Computed values

- 2×1 dimer-reconstructed (100) face of Si0.5Ge0.5, with one H bonded to each dimer atom, once it has adsorbed 19.6 × 10¹⁴ O cm⁻², lateral cell area of 1.23 nm²: r²SCAN+rVV10 (remark: a rebuilt layer, which a real surface needn't reach; from a provisional projection; one random arrangement of the alloy) mean ICOHP of the intact back bonds to Ge, Si before the modification (surface Ge bonded to 1 O of the added atoms) -5.18 eV, mean ICOHP of the intact back bonds to Ge, Si after the modification (surface Ge bonded to 1 O of the added atoms) -5.32 eV